First-principles data

| crystal | symmetry | case | functional | result |
|---|---|---|---|---|
| LiOsO₄ | Cmmm, #65 | - | DFT (r2SCAN) | calculated minimum direct band gap 1.16 eV |
| LuScMg₄Rh₄ | Amm2, #38 | (010)-oriented surface | DFT (r2SCAN) | specific surface energy 1.2 J m-2 |
| Na2Ti4O9 | C2/m | - | DFT (PBEsol) | enthalpy of formation -2.9 eV atom⁻¹ |
| Sc₇IrMo₈O₃₂ | P2, #3 | - | r2SCAN+U | bulk modulus B0 180 GPa |
| La₆Mg₅Be₇P₆N₂₄ | P1, #1 | - | hybrid DFT (HSE06) | calculated band gap Eg 3.9 eV |
| TbGeSe₃ | P2₁/c, #14 | - | r2SCAN+D4 | shear modulus 34 GPa; elastic modulus 82 GPa |
| spinel Fe₂GeO₄ | - | - | r2SCAN+U | enthalpy of formation -1.7 eV atom⁻¹ |
| PbMg₂O₄ | P4₁22, #91 | - | DFT (r2SCAN) | bulk modulus B0 131 GPa |
| Hf₃In₂N₂ | R3̄m, #166 | (0001)-oriented surface | DFT (r2SCAN) | E_vac − EF 4.0 eV |
| Ba₂HfS₆ | P2₁, #4 | non-spin-polarized | r2SCAN+rVV10 | atomic volume 27 Å³ per atom |
| Cu₆BN | P3̄m1, #164 | (0001)-oriented surface, slab: large | DFT (r2SCAN) | r2SCAN-calculated oxygen adsorption energy ΔE_O 2.80 eV |
| TlSr2ScV2O10 | P-1 | - | B3LYP | enthalpy of formation -2.8 eV atom⁻¹ |